| Crystal | System | Functional | Remark | Result |
|---|---|---|---|---|
| Sb-for-Ge or Sb-for-Si substitution at the heterointerface of SiO2 on (001)-oriented Si0.5Ge0.5 | 1.62×10¹⁴ cm⁻² | HSE06 hybrid DFT | a nearly equal site gives another shift; energies inside the oxide are probably several eV too high; an idealized interface; this method failed its lab check | site energy when replacing germanium in the interior of Si0.5Ge0.5, with the main interface site taken as zero -0.15 eV; energy of the impurity replacing Ge in the third atomic layer of Si0.5Ge0.5 with respect to the main interface site 0.00 eV; site energy when replacing silicon in the interior of SiO2, with the main interface site taken as zero 5.12 eV |
| In in place of Si at the interface of CoSi(001) on Si(001) | 1.35×10¹⁴ per cm² | HSE06 hybrid DFT | the contact is strongly strained; an idealized interface; the same calculation in r2SCAN failed its lab check | ΔE vs. main interface site (Si site, Si interior) 1.80 eV; E(Si site, 3rd atomic layer of Si) − E(main interface site) 1.13 eV; solute energy relative to the main interface site (Si site, second atomic layer on the Si side) 0.00 eV; site energy when replacing silicon in the interior of CoSi, with the main interface site taken as zero 3.13 eV |
| Mg in place of Ga at the interface of ErAs(001) on GaAs(001), ending in As | 1.56×10¹⁴ per cm² | r2SCAN meta-GGA | an idealized interface; this method failed its lab check on Si and Ge | site energy when replacing gallium in the interior of GaAs, with the main interface site taken as zero 0.27 eV; E(Ga site, 6th atomic layer of GaAs) − E(main interface site) 0.26 eV; site energy w.r.t. the main interface site (substituting for Ga, 4th GaAs atomic layer) 0.00 eV; energy at the Ga site in the second atomic layer of GaAs relative to the main interface site 0.13 eV |
| (11-21)-oriented Er3Si5 contact on (001)-oriented silicon, with phosphorus substituted for silicon at the interface | 1.69×10¹⁴ cm⁻² | r2SCAN meta-GGA | a lone dopant may differ; an idealized interface; this method failed its lab check | energy of the impurity replacing Si in the third atomic layer of Er3Si5 with respect to the main interface site 0.12 eV; site energy when replacing silicon in the interior of Er3Si5, with the main interface site taken as zero 0.54 eV |
| In0.5Al0.5P/In0.5Ga0.5P(001) heterostructure with an interfacial P atom replaced by Se | 1.55×10¹⁴ cm⁻² | HSE06 hybrid DFT | - | site energy when replacing phosphorus in the interior of In0.5Ga0.5P, with the main interface site taken as zero -0.03 eV; energy of the impurity replacing P in the third atomic layer of In0.5Ga0.5P with respect to the main interface site 0.00 eV; relative energy E_rel at the phosphorus site in the 1st atomic plane of In0.5Ga0.5P (main interface site taken as zero) 0.01 eV; site energy when replacing phosphorus in the interior of In0.5Al0.5P, with the main interface site taken as zero 0.02 eV |
| copper interstitial at the interface between In0.5Al0.5P and the In0.5Ga0.5P(001) substrate | 1.55×10¹⁴ cm⁻² | r2SCAN meta-GGA | - | ΔE (interstitial in In0.5Ga0.5P interior minus main interface site) 0.13 eV; energy at an interstitial site in the interface with respect to the main interfacial site 0.00 eV; ΔE (interstitial in In0.5Al0.5P interior minus main interface site) -0.01 eV |
| SiO2/Si(001) interface with Ge substituted for Si, modeled with a dimer | 1.69×10¹⁴ cm⁻² | r2SCAN meta-GGA | energies inside the oxide are probably several eV too high; an idealized interface; this method failed its lab check | ΔE vs. main interface site (Si site, Si interior) 0.07 eV; substitutional dopant energy in the sixth silicon atomic layer from the interface, referenced to the primary interface site 0.06 eV; E(Si site, 3rd atomic layer of Si) − E(main interface site) 0.05 eV; solute energy relative to the main interface site (Si site, second atomic layer on the Si side) 0.00 eV; E(Si site, 1st atomic layer of Si) − E(main interface site) 0.78 eV; site energy when replacing silicon in the interior of SiO2, with the main interface site taken as zero 3.85 eV |
| substitutional Ga on the Si site at the C54-TiSi2(010)/Si(001) interface | 1.35×10¹⁴ cm⁻² | r2SCAN meta-GGA | the contact is strongly strained; an idealized interface; this method failed its lab check | ΔE vs. main interface site (Si site, Si interior) 1.18 eV; relative energy (Si site in the 7th atomic layer of Si vs. main interface site) 0.99 eV; E(Si site, 3rd atomic layer of Si) − E(main interface site) 0.38 eV; solute energy relative to the main interface site (Si site, second atomic layer on the Si side) 0.10 eV; E(Si site, 1st atomic layer of Si) − E(main interface site) 0.00 eV; ΔE(X_Si, bulk C54-TiSi2), referenced to the main interface site 0.77 eV |
| (100)-oriented NiSi contact on (111)-oriented silicon, with boron substituted for silicon at the interface | 1.3×10¹⁴ cm⁻² | HSE06 hybrid DFT | a nearly equal site gives another shift; the contact is strongly strained; an idealized interface; the same calculation in r2SCAN failed its lab check | ΔE vs. main interface site (Si site, Si interior) 0.78 eV; E(Si site, 3rd atomic layer of Si) − E(main interface site) 0.06 eV; solute energy relative to the main interface site (Si site, second atomic layer on the Si side) 0.07 eV; E(Si site, 1st atomic layer of Si) − E(main interface site) 0.00 eV; site energy when replacing silicon in the interior of NiSi, with the main interface site taken as zero 1.31 eV |
| fluorine interstitial at the interface between SiO2 and the Si0.75Ge0.25(001) substrate | 1.66×10¹⁴ cm⁻² | HSE06 hybrid DFT | another sort of site lies lower; energies inside the insulator are largely the cost of charging the slab; a lone dopant may differ; an idealized interface; this method failed its lab check | ΔE (interstitial in Si0.75Ge0.25 interior minus main interface site) 1.45 eV; substitutional site energy on the O site at the interface, relative to the main interface site -0.40 eV; energy at an interstitial site in the interface with respect to the main interfacial site 0.00 eV |
| Sn in place of Si at the interface of NiSi2(111) on Si(111), type A | 1.95×10¹⁴ per cm² | r2SCAN meta-GGA | an idealized interface; this method failed its lab check | site energy when replacing silicon in the interior of NiSi2, with the main interface site taken as zero 0.74 eV |
| Mg_In substitutional defect at the interface between Au(001) and InP(001) | 1.43×10¹⁴ cm⁻² | HSE06 hybrid DFT | a lone dopant may differ; an idealized interface; the same calculation in r2SCAN failed its lab check on Si and Ge | energy of the impurity replacing In in the third atomic layer of InP with respect to the main interface site 0.26 eV; relative energy E_rel at the indium site in the 1st atomic plane of InP (main interface site taken as zero) 0.00 eV |